At the DFT-r2SCAN level, C3Sr2 (space group I-43d) shows a theoretical E_g of 0.00 eV.

According to r²SCAN+rVV10, the (401) face of Pb2Se5 (space group P2_12_12) has a surface energy of 0.39 J/m².

According to HSE06+D3, Cu2GeSiHI3 (space group P3m1) has an enthalpy of formation of -0.13 eV atom⁻¹.

According to r²SCAN+rVV10, Rb2Se5 (space group P212121) has a theoretical Kane energy at the minimum direct band gap of 0.00 eV and a theoretical absorption onset offset E_onset − E_g of 0.14 eV.

At the r²SCAN, of the electrons alone, at long wavelengths level, As6F4H6Si19 (space group P3) shows a Δn of 0.312 and an optical refractive index of 2.642.

At the r²SCAN+U+rVV10 level, NiH10As4O16 (space group P-1) shows a bulk modulus B of 35 GPa.

At the r²SCANh level, Hf2O7RbTa (space group Pnma) shows an enthalpy of formation of -3.32 eV atom⁻¹.

At the DFT-r2SCAN level, Mg7Si2Bi2 (space group R-3m) shows an enthalpy of formation of -0.25 eV atom⁻¹.

According to DFT-r2SCAN, the (11-24) face of B4HfSc (space group P6/mmm) has a surface energy of 3.05 J/m².

At the a model fitted to full electron-phonon transport (PBEsol, on bands fitted to HSE06's, with spin-orbit coupling) level, BC2N (space group R3m) (carriers: holes) shows an optimal orientation-averaged p-type S²σ from a model fitted to full e-ph matrix elements of 170 μW/(cm K²).

At the DFT-r2SCAN level, C3N2Nb3ScZr (space group R3m) (spin-orbit: if heavy) shows a r2SCAN logarithmically averaged phonon energy ħω_log, with the spin-orbit coupling correction if any of 22.1 meV, a clean-limit λ_L (r2SCAN, SOC-corrected where applicable) of 67 nm, a clean-limit coherence length (r2SCAN, with any SOC correction) of 21 nm, a spread of the SC gap Δ(k) over the FS (r2SCAN, incl. any SOC correction) of 56 % and a λ⟨ω²⟩ (r2SCAN, with any SOC correction) of 1310 meV².

According to DFT-r2SCAN, the (010) face of As3Ga2I5Zn4 (space group Pmm2) has a VBM depth below vacuum of 5.48 eV.

According to r²SCAN+rVV10, the (11-1) surface of Rb2CuZnSiAs3 (space group Pm) has a surface energy of 0.44 J/m².

According to r²SCAN+rVV10, Mg6BiSbN2 (space group Fm-3m) has a theoretical E_g of 1.17 eV.

According to r²SCAN, at 300 K with vibrations, O6SbScSn (space group Cmmm) has a phonon-corrected volume V at 300 K from the r2SCAN meta-GGA of 12.06 Å³ per atom.

According to r²SCAN+rVV10, Ag2Cs2Cu2TaTe8V (space group P2_1) (temperature: 300) has a phonon thermal conductivity along the c axis at 300 K from r2SCAN Boltzmann transport calculations of 0.42 W/m-K.